Calculated properties

Ca-doped tetragonal (P42/nmc) ZrO2 with Ca on 3.12% of cation sites and compensating vacancies on 1.56% of O sites, -3% biaxial strain relative to the polar phase's (111) plane, lowest-energy orientation for this phase, one Zr31CaO63 SQS cell | r2SCAN+rVV10 (remark: the tetragonal cell is distorted, and is tetragonal only on average) | effective coordination of Ca atoms 6.7 | d_mean(Ca), bond length 2.324 Å | effective coordination of Zr atoms 6.3 | d_mean(Zr), bond length 2.133 Å | effective coordination of O atoms 3.2 | d_mean(O), bond length 2.138 Å
antipolar orthorhombic (Pbca) Hf0.5Zr0.5O2 doped with 3.12 cat.% Ca, charge-compensated by oxygen vacancies on 1.56% of the O sites, +1% biaxial strain relative to the polar phase's (111) plane, lowest-energy orientation for this phase, one Zr16Hf15CaO63 SQS cell | r2SCAN+rVV10 | effective coordination of Ca atoms 6.1 | d_mean(Ca), bond length 2.320 Å | effective coordination of Hf atoms 6.7 | d_mean(Hf), bond length 2.137 Å | effective coordination of Zr atoms 6.7 | d_mean(Zr), bond length 2.155 Å